Formula & System & Method & Remark & Result \\
\hline
the gas-phase protolysis WO(NH2)3Cl + NH3 → WO(NH2)4 + HCl & - & transition-state theory with Eckart tunneling on ωB97M-V//ωB97X-D3(BJ) & this method missed its lab check on rates & log10 of the rate constant in cm³ molecule⁻¹ s⁻¹ (100 °C, high-pressure limit) -23.5; log10 of the rate constant in cm³ molecule⁻¹ s⁻¹ (200 °C, high-pressure limit) -21.1; log10 of the rate constant in cm³ molecule⁻¹ s⁻¹ (300 °C, high-pressure limit) -19.6; log10 of the rate constant in cm³ molecule⁻¹ s⁻¹ (400 °C, high-pressure limit) -18.6 \\
amorphous In-Ga-Zn oxide (In:Ga:Zn = 1:4:1) & O atom (neighbours Ga at 1.82 Å (which has 4 O), Zn at 2.00 Å (4 O), In at 2.12 Å (6 O)), defect-free, quenched sample 6, 1 eV broadening, energy scale calibrated to ZnO's measured peak & LAK with a full core hole on r²SCAN geometries & not checked against measurements; a learned potential made the glass & peak cross-section of the O K-edge absorption (1st of 3 peaks) 0.87 Mb; peak cross-section of the O K-edge absorption (2nd of 3 peaks) 0.85 Mb; peak cross-section of the O K-edge absorption (3rd of 3 peaks) 0.43 Mb \\
Si–O bond cleavage in Si(OH)$_{3}$-OSi(OH)$_{3}$ (SiO$_{2}$ cluster model) by two HF molecules in aqueous solution & reactants plus 3 explicit H2O, preformed etchant complex conc. 1 M, associative mechanism & PBE0-D3(BJ)/SMD//B3LYP-D4 & this method missed its lab check & Gibbs energy of the product complex relative to the separated reactants (25 °C) 4.2 kJ/mol \\
cubic SrTiO3 (Pm-3m) with Sb on 6.25% of the Ti sites (1.0×10²¹ cm⁻³) & periodic array of neutral dopants, at the undoped r2SCAN lattice, no spin-orbit coupling & HSE06 on r²SCAN geometries & not checked against measurements; forms that distort the whole host were lower & band velocity relative to the undoped band's (corrected for the array's band folding, at the Fermi surface) 0.98; spectral weight kept by the unfolded band (at the Fermi surface) 86 %; share of the band on Sb (at the Fermi surface) 0.2 %; share of the band on the replaced atom before doping (at the Fermi surface) 6.1 % \\